DFT results

Calculations on MgZnSnGeN₄ in P1, No. 1 with PBE yield an average distance between Mg and its 4 nearest neighbours of 2.101 Å.

Calculations on an ultrathin sheet of WSTe in P3̄m1, No. 164 (2-layer stack) with PBE+D3(BJ) yield an IP of 3.57 eV.

Calculations on a Va_Nb[0] center in a sheet of NbS₂ (niobium disulphide) (36-atom host supercell) with GFN1-xTB (tight binding) yield a density of states within about 0.4 eV of the Fermi energy of 0.893 states/eV per atom.

With LDA, we obtain for FeB-type zirconium monogermanide (100) (3.5 Å thin film) a density of states within about 0.2 eV of the Fermi energy of 0.824 states/eV per atom.

With SevenNet-0 (machine-learned potential), we obtain for NbMoCN in P3m1, No. 156 (remark: without LO-TO splitting) a maximum zone-center phonon frequency (no LO-TO splitting) of 653 cm⁻¹.

With HSE06@PBE, we obtain for an ultrathin sheet of PbSe (lead(II) selenide) in Cmcm, No. 63 (3-layer stack) a calculated smallest direct gap of 1.426 eV. When bulk PbSe (rocksalt, Fm-3m) is measured, the smallest direct gap is 0.29 eV (300 K).

With PBE, we obtain for the (010) surface of NbPt2 in Immm (8.0 Å film) an average nearest-neighbor distance of 2.756 Å, a height difference between the highest and lowest nuclei in the film of 5.963 Å and a shortest interatomic contact of 2.721 Å.

Calculations on Sn substituting for Sb in Ca4Sb2Se in P-6m2 (12.5% Sn) with PBEsol yield a unit cell dimension a of 4.940 Å, a length of lattice vector c of 11.24 Å, an average distance from the impurity site to the 3 nearest atoms of 3.079 Å and a change in average atomic volume of -0.067 %.

Calculations on TaTi₃Si₄ in Pmmm, No. 47 with r²SCAN yield an enthalpy of formation of -0.45 eV atom⁻¹.

Calculations on MgZn₅O₆ in P3m1, No. 156 with r²SCAN yield an average electron effective mass of 0.22 m₀.

With HSE06, we obtain for TiS₂ (titanium(IV) sulfide) in I4̄2d, No. 122 (remark: doubtful: the cells may differ in a second way, such as a distortion that only some of them made, so their differences needn't come from the stated change) a calculated electronic band gap of 2.18 eV. As measured, TiS2 (C6 (CdI2 type), P-3m1) has an optical gap of 0.7 eV (298 K, near-stoichiometric, slightly Ti-rich).

With PBEsol, we obtain for a Ge_P center in cubic tin monophosphide (1 of 16 replaced) a substitution energy E_sub of 0.43 eV.

Calculations on the (100) surface of Ge3C in P-4m2 (16.3 Å film) with PBEsol yield a surface energy per unit area of 0.63 J m-2.

Calculations on ScNi6C2TeS in Pm with LDA yield an enthalpy of formation of -0.15 eV atom⁻¹.

Calculations on an ultrathin sheet of 2H-molybdenum ditelluride in P6₃/mmc, No. 194 (2-layer stack) with r²SCAN (remark: doubtful) yield a harmonic average of the effective mass of holes over crystal directions of 0.632 m₀.

Calculations on a (001) slab of galena (lead(II) sulfide) (17.5 Å thin film) with HSE06@PBE yield a CBM depth below vacuum of 3.26 eV. Experiment gives PbS (Fm-3m) an electron affinity of 4.6 eV (300 K).